Formula  System  Theory  Remark  In 3d core-electron binding energy shift (ΔCEBE) relative to the pristine lattice [eV]
zinc-blende InP  substitutional silicon on the indium site paired with substitutional carbon on the phosphorus site (Si_In–C_P), charge 0, atom: In with 1 C at 2.30 Å and 3 P at 2.59 to 2.63 Å, 2.3 Å from the defect  PBEsol ΔSCF on r2SCAN geometries  such values missed their lab check, which had only other elements; one k-point can split like atoms by about 0.3 eV  -0.04